DFT results

TcAlGe in C2/m, #12
functional: r2SCAN
remark: or more
hole mass in the heaviest direction: 50 mₑ

Ag2PdCl6 in R-3
functional: r²SCAN, averaged at 300 K
mean hole mass: 4.081 mₑ

SrAg2Se2 in P-3m1, #164
functional: r²SCAN+rVV10
volume: 24.4 Å³/atom

Y3SnC in Pm-3m, #221
functional: phonons alone in r²SCAN, at 300 K
mean free path of electrons at 300 K: 7.0 nm

Li11N2S2 in R-3m, #166
functional: r2SCAN
net magnetic moment: 0.00 μB/atom

RbZnPS4 in I-4, #82
functional: r²SCAN+rVV10
volume: 25.4 Å³/atom

YCuSi in P63/mmc, #194
functional: PBEsol
net magnetic moment: 0.00 μB/atom

Ta2Se in P4/nmm, #129
functional: r²SCAN+rVV10
formation energy: -0.54 eV/atom